First-principles data

D019 Mn<sub>3</sub>Ga [P6<sub>3</sub>/mmc, #194], Na dopant on a Mn site (NaMn), 1/18 substitution by HSE (remark: not the ground state) -> density of states within about 0.4 eV of the Fermi level 0.390 states/eV per atom, spin polarisation near the Fermi level -36.84 %, net spin moment of the cell 73.23 μB, largest spin moment on one atom 4.439 μB
Sr<sub>2</sub>FeCoN<sub>4</sub> [Cmc2<sub>1</sub>, #36] by optPBE-vdW -> density of states within about 0.4 eV of the Fermi level 0.631 states/eV per atom, energy of mixing from SrFeN2 and SrCoN2 in the Cmce structure -13.60 meV/atom
Ta<sub>3</sub>Mo<sub>5</sub> [Im-3m, #229], neutral H interstitial (H<sub>i</sub>), 32 atoms per supercell by mBEEF -> density of states within about 0.4 eV of the Fermi level 0.542 states/eV per atom
TaNi<sub>8</sub> [I4/mmm, #139], Co dopant on a Ni site (CoNi) (next to 11 Ni and 1 Ta), 1/24 substitution by r²SCAN -> density of states within about 0.4 eV of the Fermi level 0.893 states/eV per atom, spin polarisation near the Fermi level -53.53 %, net spin moment of the cell 8.769 μB, largest spin moment on one atom 1.854 μB
Rh<sub>2</sub>CuAl<sub>3</sub> [P2/m, #10] by AM05 (remark: doubtful: the cells may differ in a second way, such as a distortion that only some of them made, so their differences needn't come from the stated change) -> density of states within about 0.4 eV of the Fermi level 0.390 states/eV per atom
rhombohedral Sb [R-3m], Au substituting for Sb, 3.12% Au by r²SCAN -> density of states within about 0.4 eV of the Fermi level 0.270 states/eV per atom
CrPtPdNi [F222], neutral Ni vacancy, 32-atom cell by GGA-PBEsol -> density of states within about 0.4 eV of the Fermi level 1.060 states/eV per atom, spin polarisation near the Fermi level 0.51 %, net spin moment of the cell 0.780 μB, largest spin moment on one atom 2.424 μB
BaPd<sub>5</sub> [P6/mmm, #191], La dopant on a Ba site (LaBa), 1/6 substitution by HSE -> density of states within about 0.4 eV of the Fermi level 0.626 states/eV per atom
Pd<sub>3</sub>AuP<sub>8</sub> [R-3, #148], neutral B interstitial (B<sub>i</sub>), 24 atoms per supercell by r²SCAN+D3(BJ)+SOC -> density of states within about 0.4 eV of the Fermi level 0.337 states/eV per atom
La<sub>5</sub>Pb<sub>3</sub>Sb [P6<sub>3</sub>/mcm, #193], Sn dopant on a Pb site (SnPb), 8.33% Sn doping by r²SCAN -> density of states within about 0.4 eV of the Fermi level 0.668 states/eV per atom
Hf<sub>3</sub>VZn<sub>8</sub> [Cm, #8] by BEEF-vdW -> density of states within about 0.4 eV of the Fermi level 0.660 states/eV per atom, spin polarisation near the Fermi level -18.26 %, largest spin moment on one atom 2.032 μB
Ta<sub>2</sub>V<sub>3</sub>Sn [P6<sub>3</sub>/mmc, #194], neutral Ta antisite on the Sn site (Ta<sub>Sn</sub>), 36 atoms per supercell by r²SCAN -> density of states within about 0.4 eV of the Fermi level 0.960 states/eV per atom
Y<sub>6</sub>SiAs<sub>2</sub>Se<sub>3</sub> [C2/m, #12] by r²SCAN -> density of states within about 0.4 eV of the Fermi level 0.275 states/eV per atom
VCo3 [Pm-3m], Hf substituting for V, 1 in 8 by r²SCAN -> density of states within about 0.4 eV of the Fermi level 0.841 states/eV per atom
ordered CrTa<sub>0.5</sub>Nb<sub>0.5</sub>C<sub>2</sub> [R-3m, #166] by AM05 -> density of states within about 0.4 eV of the Fermi level 0.611 states/eV per atom, spin polarisation near the Fermi level 35.55 %, largest spin moment on one atom 1.600 μB
Mn<sub>4</sub>Co<sub>5</sub>Ni [P4/mmm, #123] by BEEF-vdW -> density of states within about 0.4 eV of the Fermi level 1.152 states/eV per atom, spin polarisation near the Fermi level 17.72 %, largest spin moment on one atom 2.798 μB
Ca<sub>2</sub>MgAu<sub>4</sub>Ga<sub>3</sub> [P-4m2, #115] by HSE -> density of states within about 0.4 eV of the Fermi level 0.388 states/eV per atom
Sr<sub>2</sub>Pd<sub>3</sub>AgBi<sub>4</sub> [P-4m2, #115], neutral Pd antisite on the Bi site (PdBi) (site 3 of 3), 30 atoms per supercell by vdW-DF-cx -> density of states within about 0.4 eV of the Fermi level 0.504 states/eV per atom
Nb<sub>2</sub>AlC MAX phase, W dopant on an Al site (WAl), 1/8 substitution by r²SCAN -> density of states within about 0.4 eV of the Fermi level 0.399 states/eV per atom
CaMgAl4 [F-43m], neutral Al vacancy, 48-atom cell by GGA-PBEsol -> density of states within about 0.4 eV of the Fermi level 0.523 states/eV per atom
ZrPt<sub>2</sub>Ag [I4/mmm, #139], Ir dopant on a Pt site (IrPt), 1/16 substitution by GGA-PBEsol -> density of states within about 0.4 eV of the Fermi level 0.364 states/eV per atom
TiPdNi<sub>4</sub> [F-43m, #216] by r²SCAN+rVV10 -> density of states within about 0.4 eV of the Fermi level 0.995 states/eV per atom
IrSb [P63/mmc], Cu substituting for Ir, 1 in 24 by rMS-RPBEl -> density of states within about 0.4 eV of the Fermi level 0.470 states/eV per atom
ordered VTa<sub>0.5</sub>Nb<sub>0.5</sub>O<sub>4</sub> [Cmm2, #35], neutral vanadium vacancy (Vac<sub>V</sub>) (site 2 of 2), 24 atoms per supercell by GGA-PBEsol -> density of states within about 0.4 eV of the Fermi level 0.273 states/eV per atom, spin polarisation near the Fermi level 78.94 %, net spin moment of the cell 2.998 μB, largest spin moment on one atom 1.206 μB